Calculated properties

- KCrP2S7 in C2: rev-vdW-DF2+U theoretical widest DOS gap near the Fermi level E_F 1.721 eV, theoretical gap between the highest occupied and lowest unoccupied levels 1.721 eV